* Ca2CrHfO6 in P21/c, (001) surface, ending in O over 2 Ca, from the bulk band edges: hybrid DFT (HSE06) electron affinity 2.73 eV